Computed values

Task: estimate the DFT-PBEsol result for Zr diffusion in the Cu bulk (remark: the same calculation in r2SCAN missed its lab check).
Answer: migration barrier of the pair of substitutional Zr and a vacancy on Cu sites 0.71 eV